Calculated properties

- (001) B20 CoGe surface (space group P213, cubic), 7.0 Å thick layer: GGA-PBE surface energy 1.28 J/m²
- (0001) hexagonal Sn3Hg surface (space group P63/mmc, hexagonal), 8.2 Å thick layer: r²SCAN (remark: doubtful: it includes the strain energy of another functional's geometry) surface energy 0.29 J/m²
- (010) orthorhombic Ta2O5 surface (space group Cmmm, orthorhombic), 19.5 Å thick layer: MACE-MPA-0+D3(BJ) (machine-learned potential) surface energy 0.92 J/m²
- (100) monoclinic TiZrO4 surface (space group C2/m, monoclinic), 12.2 Å thick layer: GGA-PBE (remark: doubtful: it includes the strain energy of another functional's geometry) surface energy 0.80 J/m²
- SnOS (space group P213), (001) surface, 11.5 Å film: GGA-PBEsol surface energy 0.73 J/m²
- In2GaAs3 (space group P3m1), (11-20) surface, 6.3 Å film: MACE-MPA-0 (machine-learned potential) surface energy 0.48 J/m²
- (010) orthorhombic PdSeS surface (space group P212121, orthorhombic), 8.7 Å thick layer: GGA-PBEsol surface energy 0.62 J/m²
- (001) tetragonal Cu2Co surface (space group I4/mmm, tetragonal), 16.8 Å thick layer: SevenNet-l3i5 (machine-learned potential) surface energy 1.30 J/m²